First-principles data

Nb2Cu4TlKS8 [Pm, no. 6]
functional: SevenNet-0 (machine-learned potential)
frequency of the highest optical mode at Γ in the computed cell: 419.2 cm^-1

AgLaMgCa [P4mm, no. 99]
functional: DFT (r2SCAN)
formation energy per atom: -0.2 eV/atom

HfCu2Ba2S5 [C2/m, no. 12]
functional: SOGGA
formation energy per atom: -1.5 eV/atom

Li2Na2Cs4Te3Se [Fmm2, no. 42]
functional: r2SCAN+D3(BJ)
harmonic average of the effective mass of holes over crystal directions: 0.935 mₑ

SnSi2Ge2 [Cm, no. 8], at p = 1 GPa
functional: DFT (PBEsol)
wavenumber of the lowest-lying optical phonon at the Brillouin zone centre (negative if imaginary): 51.05 cm^-1

MgCs2H4 [I4/mmm, no. 139], under uniaxial strain of +0.8% in the [100] direction
functional: DFT (r2SCAN)
total energy per atom referenced to zero strain: 0.117 meV atom⁻¹
applied uniaxial stress (σ > 0 for tension): 0.242 GPa

InGa2Al2As5 [R3m]
functional: PET-OMat-S (machine-learned potential)
formation energy per atom: -0.4 eV/atom

SnWS4 [P-6m2, no. 187]
functional: HSE06+D3(BJ)
CBM effective mass: 0.55 mₑ

Au4CaBaSi4 [Cmmm, no. 65]
functional: HSEsol
density of states N(E) averaged over approximately E_F ± 0.4 eV: 0.275 states/eV per atom
excess enthalpy over a mechanical mixture of I4/mmm CaAu2Si2 and I4/mmm BaAu2Si2: 12.58 meV atom⁻¹

CdZnPtRh [Pmmm, no. 47]
functional: MS0
density of states N(E) averaged over approximately E_F ± 0.2 eV: 0.282 states/eV per atom

Mg3Cd3S5Te [P3m1, no. 156]
functional: SevenNet-0 (machine-learned potential)
wavenumber of the lowest-lying optical phonon at the Brillouin zone centre (negative if imaginary): 22.29 cm^-1

PdCs2H4 [I4/mmm, no. 139]
functional: SevenNet-l3i5 (machine-learned potential)
average volume per atom: 27 Å^3/atom

KInSi [P-6m2]
functional: DFT (r2SCAN)
formation energy per atom: -0.1 eV/atom

PdKCsGe2 [P-6m2, no. 187], biaxially strained by +1% in the (10-10) plane
functional: PET-OMAD-S (machine-learned potential)
average volume per atom: 41 Å^3/atom

CuS (copper monosulfide) [F-43m, no. 216]
functional: RPA@r2SCAN
formation energy per atom: -0.2 eV/atom
measured: CuS (hexagonal, P63/mmc): formation enthalpy -53 kJ/mol

SnGa2MgN4 [Pmm2, no. 25]
functional: DFT (LDA)
remark: doubtful
⟨ε_∞⟩: 6.560
directionally averaged long-wavelength refractive index: 2.561